Simulation summary

[DFT (r2SCAN)] ordered Ge₀.₄₃₇₅Si₀.₅₆₂₅ (No. 1): elastic constant C11 = 179 GPa, elastic constant C12 = 34.9 GPa, elastic constant C13 = 44.4 GPa, elastic constant C22 = 188 GPa, elastic constant C23 = 34.9 GPa, elastic constant C33 = 179 GPa
[DFT (r2SCAN)] LaMg2Si2 (P4/mmm): elastic constant C11 = 136 GPa, elastic constant C12 = 45.3 GPa, elastic constant C13 = 22.9 GPa, elastic constant C33 = 172 GPa, elastic constant C44 = 46.7 GPa, elastic constant C66 = 62.7 GPa
[DFT (r2SCAN)] monoclinic tungsten diphosphide: elastic constant C46 = 46.9 GPa
[r2SCAN+rVV10] Pd₂GeO₆ (No. 12): elastic constant C46 = 61.0 GPa
[DFT (r2SCAN)] Ca₂Bi₂O₅ (No. 14): elastic constant C11 = 101 GPa, elastic constant C12 = 52.2 GPa, elastic constant C13 = 33.7 GPa, elastic constant C22 = 138 GPa, elastic constant C23 = 63.0 GPa, elastic constant C33 = 117 GPa
[DFT (r2SCAN)] Sr₃CoON₂ (No. 123): elastic constant C11 = 130 GPa, elastic constant C12 = 47.5 GPa, elastic constant C13 = 46.1 GPa, elastic constant C33 = 195 GPa, elastic constant C44 = 39.7 GPa, elastic constant C66 = 56.3 GPa
[r2SCAN+rVV10] NdSe2 (P21/c): elastic constant C11 = 144 GPa, elastic constant C12 = 46.7 GPa, elastic constant C13 = 39.0 GPa, elastic constant C22 = 117 GPa, elastic constant C23 = 55.5 GPa, elastic constant C33 = 125 GPa
[DFT (r2SCAN)] SrZrSi₂O₇ (No. 14): elastic constant C46 = -11.1 GPa
[r2SCAN+rVV10] MnSnS4 (P2/m): elastic constant C11 = 144 GPa, elastic constant C12 = 31.2 GPa, elastic constant C13 = 10.9 GPa, elastic constant C22 = 141 GPa, elastic constant C23 = 10.6 GPa, elastic constant C33 = 31.4 GPa
[DFT (r2SCAN)] calcium triphosphide (CaP₃) (No. 12): elastic constant C11 = 115 GPa, elastic constant C12 = 25.1 GPa, elastic constant C13 = 30.5 GPa, elastic constant C22 = 126 GPa, elastic constant C23 = 35.3 GPa, elastic constant C33 = 98.8 GPa
[r2SCAN+rVV10] C₆H₁₀N₂S₂ (No. 15): elastic constant C44 = 5.9 GPa, elastic constant C55 = 11.1 GPa, elastic constant C66 = 6.7 GPa, elastic constant C15 = -4.6 GPa, elastic constant C25 = -1.1 GPa, elastic constant C35 = -2.7 GPa
[DFT (r2SCAN)] DyMoO4Cl (C2/m): elastic constant C44 = 15.8 GPa, elastic constant C55 = 37.0 GPa, elastic constant C66 = 5.9 GPa, elastic constant C15 = 9.5 GPa, elastic constant C25 = -3.8 GPa, elastic constant C35 = -4.9 GPa